{"compound": "elementary step CH3CH(CH3)OH* → CH3C(CH3)OH* + H* on PF3-covered Ir(111) with 2.9 preadsorbed PF3 per nm²", "system": "1.03 nm² of surface per periodic cell", "method": "RPBE//rev-vdW-DF2", "activation barrier relative to the adsorbed reactant [eV]": 0.91, "transition-state destabilisation relative to the clean surface, both energies referenced to the gas (positive = less stable) [eV]": 0.02}
{"compound": "unmodified MgO (100) surface", "system": "ordered monolayer of the sulfonic acid C6H6O3S (R-SO3H → RSO3* + H*, R = phenyl, H* on a surface anion), coverage 3.25 molecules nm⁻², 2 per surface cell", "method": "rev-vdW-DF2", "remark": "not checked against measurements", "reaction energy per molecule relative to the uncoated surface and gas-phase molecules (negative = favorable) [eV]": -2.27, "monolayer formation energy per unit area from the uncoated surface and the gas (negative if favourable) [eV/nm²]": -7.4}
{"compound": "m-hafnium dioxide", "system": "F(O)-In(Hf) associate, charge +1, spin 1/2, on the O site with 3 Hf at a mean 2.08 Å, about C1 symmetry, nucleus: O with 3 Hf at 2.04 to 2.16 Å, 2.69 Å from the atom with the most spin", "method": "HSE06 hybrid DFT", "oxygen-17 hyperfine interaction tensor eigenvalue closest to zero [MHz]": 0.60, "principal component of A(¹⁷O) with the second-largest magnitude [MHz]": 1.07, "¹⁷O HFC principal value Aii (greatest in magnitude) [MHz]": -39.5, "core correction A1c to the ¹⁷O Fermi-contact hyperfine coupling [MHz]": 11.4}
{"compound": "bare Cu(100)", "system": "surface Cu atom (bonded to H and 8 Cu; level with the adsorbate-free surface's top heavy atom; one of 3 alike) beside reacted HCl (split into Cl (on Cu) and H (on Cu)), coverage 0.99 per nm²", "method": "r2SCAN on r2SCAN+rVV10 geometries", "remark": "other products may be lower", "Bader effective charge of copper in the ground state [e]": 0.06, "Bader charge of Cu with the core hole (hole charge included) [e]": 0.52}
{"compound": "amorphous Ga-Zn-O with Ga:Zn = 1:2", "system": "O atom (bonded to 1 Ga and 3 Zn; 3.77 Å from the defect) at an O vacancy holding one H (charge -1; as H on metal; the missing O was bonded to 1 Ga and 3 Zn; nearest metals Ga at 1.7 Å, Zn at 1.9 Å, Zn at 2.1 Å, Zn at 2.3 Å and Ga at 3.5 Å)", "method": "HSE06 on r2SCAN geometries", "remark": "such values missed their lab check; a learned potential made the glass; metals trap two of the electrons, and in HSE06 such forms are almost never as stable as charge +1", "¹⁷O quadrupole coupling C_Q (eQV_zz/h) [MHz]": 2.59}
{"compound": "fluorinated m-HfO2(-111) with 18.3 F/nm²", "system": "reaction Hf* + 4 F* + PMe3(g) → Hf vacancy + HfF4(PMe3)(g) at a top Hf atom (originally bonded to 6 F; already out on the surface, 6.3 Å from its lattice site), reconstructed surface, 1.31 nm² cell", "method": "RPBE//r2SCAN+rVV10", "remark": "not checked against measurements; the surface has many rebuilt forms, and lower ones may exist; the surface is metastable, as it has a lower form", "overall reaction energy per atom removed [eV]": 0.33}
{"compound": "the reaction C2H4* → 2 CH2* on Si-terminated HfSi(210) (axes b < c < a)", "method": "harmonic transition-state theory on RPBE//rev-vdW-DF2", "base-10 logarithm of the forward reaction rate constant in s⁻¹ at 200 °C": -3.9, "base-10 logarithm of the forward reaction rate constant in s⁻¹ at 300 °C": -1.2, "base-10 logarithm of the forward reaction rate constant in s⁻¹ at 400 °C": 0.7, "log10 kb (s⁻¹ per site, unit coverages) at 300 °C": -1.3, "log10 of the reactive uptake coefficient per gas-surface collision at T = 300 °C": -14.7}
{"compound": "the reaction SiH(CH3)3* → Si(CH3)3* + H* on Mo(110) precovered with 5.3 Br per nm²", "system": "1.12 nm² cell", "method": "optB88-vdW//rev-vdW-DF2", "remark": "the same calculation in rev-vdW-DF2 missed its lab check on clean surfaces' barriers; the layer rearranges into a higher form than its reference, and a lower one may exist; the clean surface's value is doubtful; it binds differently on the clean surface", "transition-state destabilisation relative to the clean surface, both energies referenced to the gas (positive = less stable) [eV]": -0.04}
{"compound": "gaseous SbCl3(PH3)", "system": "name: trichloro(phosphine)antimony", "method": "binary-encounter-Bethe (BEB) theory on G0W0 levels//ωB97X-D3(BJ)", "remark": "not checked against measurements", "70 eV total electron ionisation (EI) cross-section [Å²]": 20.1, "100 eV total electron ionisation (EI) cross-section [Å²]": 18.8, "200 eV total electron ionisation (EI) cross-section [Å²]": 14.0, "500 eV total electron ionisation (EI) cross-section [Å²]": 7.84, "1000 eV total electron ionisation (EI) cross-section [Å²]": 4.65}
{"compound": "short-circuited WSi2(110)/wurtzite AlN(0001)/WSi2(110) capacitor", "system": "8 cation planes thick, tetragonal WSi2 strained to fit the film, abrupt single-domain model, polarized from bottom to top, with one N moved from the film's outermost layer into the electrode at the bottom interface, one per 75 Å², neutral cell", "method": "LDA on r2SCAN+rVV10 geometries", "remark": "not checked against measurements; an electrode reconstructed", "energy with that N displaced into the electrode, relative to leaving it in place [eV]": 2.90}
{"compound": "rhodium monosilicide (RhSi)", "space_group": "Pnma", "system": "Zn in solid solution, chemical potentials bounded by the elemental phases or spontaneous vacancy formation, competing compounds not considered", "method": "r2SCAN meta-GGA", "remark": "not checked against measurements", "activation energy for interstitial diffusion at equilibrium under Rh-rich conditions, referenced to the most stable site [eV]": 3.07, "activation energy for interstitial diffusion at equilibrium under Si-rich conditions, referenced to the most stable site [eV]": 2.42}
{"compound": "bilayer of H-MoSeTe (Te-Mo-Se from the bottom) on H-MoSeTe (Se-Mo-Te from the bottom) in AbA BcB stacking", "system": "registry given bottom first, anions in caps", "method": "DFT-LDA", "remark": "not checked against measurements", "VBM relative to the vacuum level above [eV]": -5.760, "conduction band edge Ec relative to the vacuum level on the upper side [eV]": -4.585}
{"compound": "gaseous InMe2(OAc)", "system": "name: (acetato)dimethylindium", "method": "G0W0@ωB97X-D3(BJ)//ωB97X-D3(BJ)", "remark": "not checked against measurements", "electron binding energy of occupied level 8, numbered downward from the highest with degenerate levels taken together [eV]": 14.3, "electron binding energy of occupied level 9, numbered downward from the highest with degenerate levels taken together [eV]": 15.8, "electron binding energy of occupied level 10, numbered downward from the highest with degenerate levels taken together [eV]": 16.0, "electron binding energy of occupied level 11, numbered downward from the highest with degenerate levels taken together [eV]": 18.2, "electron binding energy of occupied level 12, numbered downward from the highest with degenerate levels taken together [eV]": 21.7, "electron binding energy of occupied level 13, numbered downward from the highest with degenerate levels taken together [eV]": 21.8}
{"compound": "O vacancy with 2 N in place of 2 O beside it near the interface of monoclinic HfO2(001) on amorphous SiO2", "system": "distance to interface 1 = 0.2 Å, in m-HfO2", "method": "HSE06 hybrid DFT", "remark": "one site in one model; the defect moves or rebonds away from this site; this method missed its lab check", "isotropic N-14 hyperfine coupling constant of the atom with the largest spin density, charge state +1 [MHz]": 53.1}
{"compound": "Hf(OH)3F + H2O → Hf(OH)4 + HF protolysis transition state in the gas phase", "system": "on the singlet surface", "method": "ωB97X-D3(BJ)", "abs(ν_imag) [1/cm]": 252, "Hirshfeld charge of the first reactant fragment [e]": -0.01}
{"compound": "gaseous Mo(C2H4)(CO)", "system": "name: carbonyl(ethylene)molybdenum", "method": "binary-encounter-Bethe (BEB) theory on G0W0 levels//ωB97X-D3(BJ)", "remark": "not checked against measurements; a ground state's spin is unsure", "electron-impact ionization rate constant (Maxwellian EEDF, Te = 2 eV) [m³/s]": 1.7e-15, "electron-impact ionization rate constant (Maxwellian EEDF, Te = 3 eV) [m³/s]": 8.6e-15, "electron-impact ionization rate constant (Maxwellian EEDF, Te = 5 eV) [m³/s]": 3.8e-14, "electron-impact ionization rate constant (Maxwellian EEDF, Te = 10 eV) [m³/s]": 1.5e-13}
{"compound": "α-cristobalite SiO2(101) with 4.9 single silanols per nm²", "system": "band of the rock of CH3 bonded to Si (the highest in wavenumber of 3 such; 3 modes per cell) at the reacting site after the step Hf-O-H* + SiMe3(NMe2) → Hf-O-SiMe3* + HNMe2 (earlier: HfCl4 binds at O-H and loses Cl as HCl, then H2O replaces the grafted group's Cl with OH, releasing HCl (three times)), 1.6 nm² cell", "method": "r2SCAN+rVV10", "remark": "the product may have lower forms", "relative contribution of the named vibration to the band [%]": 65}
{"compound": "clean cation-polar (A) GaAs(111)-2×2 surface", "system": "reaction GaCl3(g) → GaCl2* + Cl* (dissociative adsorption; GaCl2 goes to the As atom and Cl to the Ga atom) at two bonded surface atoms (bare Ga and bare As), cell cross-section 1.66 nm² parallel to the surface", "method": "transition-state theory on r2SCAN+rVV10", "remark": "this method missed its lab check on barriers", "log10 k (s⁻¹) for barrier crossing from the adsorbed state, 400 °C": 11.6, "log10 k (s⁻¹) for barrier crossing from the adsorbed state, 550 °C": 11.7, "log10 k (s⁻¹) for barrier crossing from the adsorbed state, 700 °C": 11.8}
{"compound": "germanium (Ge)", "space_group": "Fd-3m", "system": "N on an interstitial site at the 90° Lomer dislocation, Burgers vector 1/2⟨110⟩, line along ⟨110⟩, glide plane (001), core structure: 5/7 ring, one defect per 16.1 Å of line", "method": "dielectric-dependent r2SCAN hybrid on r2SCAN geometries", "remark": "the same calculation in r2SCAN missed its lab check in Si; may be much too strong, as the cell's other dislocations add to the shear; an electronic state is unsure; the crystal between the cell's cores is strongly sheared", "dislocation binding energy of the defect with charge +1, positive if attractive [eV]": 1.42}
{"compound": "reactant complex (RC) of the protolysis WOCl4(g) + PH3(g) → WO(PH2)Cl3(g) + HCl(g)", "system": "singlet state", "method": "PW6B95-D3(BJ)//ωB97X-D3(BJ)", "remark": "not checked against measurements", "enthalpy relative to the separated reactants at 298 K [kJ/mol]": -43.1}
{"compound": "amorphous In-Zn-O with In:Zn = 5:1", "system": "O atom (bonded to 3 In; 2.65 Å from the defect) at an O vacancy with one H 2.3 Å away (charge -1; as H on metal; the missing O was bonded to 1 In and 2 Zn; the metals nearest to the vacant site are Zn at 1.5 Å, Zn at 1.6 Å, In at 1.8 Å, In at 3.0 Å and In at 3.7 Å)", "method": "r2SCAN meta-GGA", "remark": "not checked against measurements; a learned potential made the glass; it may ionize in a larger cell; metals trap two of the electrons, and in HSE06 such forms are almost never as stable as charge +1; without the cell's charged background, about 0.2 eV higher per unit of positive charge; with the core hole its sign may differ", "initial-state chemical shift of the O 1s binding energy from its mean in the defect-free film [eV]": 0.21, "initial-state O 1s core-level shift (CLS) from the same atom's binding energy in the pristine structure [eV]": 0.00}
{"compound": "amorphous-phase Ta2O5", "system": "reaction Ta-O + HCl → Ta-Cl + H-O of one molecule with one Ta-O bond, one scissile bond of 2.01 Å selected for a low-lying transition state, with 5 O around the target Ta and 3 Ta around the leaving O, whose other bonds are at 100° and 141° to it", "method": "PBE0-D3(BJ) on r2SCAN+rVV10 geometries", "remark": "a learned potential made the glass", "computed zone-center band gap of the bare supercell before adding the molecule [eV]": 5.52, "computed reactant-state energy gap of the cell at the Gamma point (molecule alongside) [eV]": 5.41}
{"compound": "amorphous multicomponent oxide with In, Ga and Zn cations in a mole ratio of 1:4:1", "system": "O atom (bonded to 1 In and 2 Ga; 3.42 Å from the defect) at interstitial H (charge -1; as H on metal; nearest metals Ga at 1.7 Å, Zn at 1.9 Å, Zn at 2.6 Å, Ga at 3.1 Å and Ga at 3.3 Å)", "method": "HSE06 on r2SCAN geometries", "remark": "such values missed their lab check; a learned potential made the glass; usually not the lowest form at this charge", "¹⁷O quadrupole coupling C_Q (eQV_zz/h) [MHz]": 5.65}
{"compound": "4H-SiC", "space_group": "P63mc", "system": "Mg on Si's site, 4H polytype, charge 0, C3v symmetry, atom: the defect's Mg, with 4 C as neighbours", "method": "r2SCAN meta-GGA", "largest principal self-force constant with all other atoms frozen [eV/Å²]": 12.1, "second-largest eigenvalue of the single-atom Hessian (all other atoms frozen) [eV/Å²]": 9.79, "on-site force constant along the softest direction (all other atoms fixed) [eV/Å²]": 9.39}